Simulation summary

1. Pna21 MgGeN2(010) on P21/c La2Si2O7(011): r2SCAN+rVV10 with HSE06 band edges band offset VBM(MgGeN2) − VBM(La2Si2O7) 1.36 eV, band offset CBM(MgGeN2) − CBM(La2Si2O7) -1.43 eV